Compound & Space group & Theory & ⟨ħω_p⟩ [eV] \\
\hline
LaIrCu & Imma, orthorhombic & r²SCAN, from the Fermi surface & 3.25 \\